Computed values

Task: estimate the r2SCAN with semicore states result for an O atom (bonded to 1 Ga and 3 Zn at 1.95 to 2.02 Å) in amorphous InGaZnO₄ generated with a cooling rate of 3 K/ps (quenched sample no. 4, free of defects) (remark: such values missed their lab check; a learned potential made the glass; the sign means little, as η is near 1).
Answer: electric quadrupole coupling constant C_Q of the O-17 nucleus 2.17 MHz